{"compound": "rhombohedral CuLi4Br5", "space_group": "R3m", "method": "GGA-PBEsol", "formation enthalpy [eV/atom]": -1.38}
{"compound": "Al3B2P3Sb2", "space_group": "R3m", "method": "r²SCAN", "formation enthalpy [eV/atom]": -0.11}
{"compound": "orthorhombic Ru2FeV5", "space_group": "Cmmm", "method": "r²SCAN", "formation enthalpy [eV/atom]": -0.23}
{"compound": "rhombohedral SnPb4STe4", "space_group": "R3m", "method": "r²SCAN", "formation enthalpy [eV/atom]": -0.48}
{"compound": "Pb2Sn2Se2TeS", "space_group": "Cm", "method": "GGA-PBEsol", "formation enthalpy [eV/atom]": -0.44}
{"compound": "monoclinic GaAlIn2P2Sb2", "space_group": "Pm", "method": "AM05", "formation enthalpy [eV/atom]": -0.15}
{"compound": "tetragonal AlAg2MgBa", "space_group": "I-4m2", "method": "HSE", "formation enthalpy [eV/atom]": -0.20}
{"compound": "hexagonal GaInS3", "space_group": "P6_3/mmc", "method": "GGA-PBEsol", "formation enthalpy [eV/atom]": -0.53}
{"compound": "Heusler SnCo2Sc", "method": "r²SCAN", "formation enthalpy [eV/atom]": -0.36}
{"compound": "cubic CoFe2Ge", "space_group": "F-43m", "method": "revTPSS", "formation enthalpy [eV/atom]": -0.26}
{"compound": "tetragonal Al2MgS4", "space_group": "P-42m", "method": "DFT-LDA", "formation enthalpy [eV/atom]": -1.28}
{"compound": "tetragonal CuPdLa2", "space_group": "P4/mmm", "method": "GAM", "formation enthalpy [eV/atom]": -0.32}
{"compound": "CuAgHgSnSe4", "space_group": "I-4", "method": "HSE", "formation enthalpy [eV/atom]": -0.36}
{"compound": "orthorhombic RbH2I", "space_group": "Pmmn", "method": "RPA@r2SCAN", "formation enthalpy [eV/atom]": -0.90}
{"compound": "Cu2Hg2In2TeS5", "space_group": "P1", "method": "r2SCAN+D3(BJ)+SOC", "formation enthalpy [eV/atom]": -0.49}
{"compound": "hexagonal GaRh3CaGe", "space_group": "P-6m2", "method": "MS-PBEl", "formation enthalpy [eV/atom]": -0.72}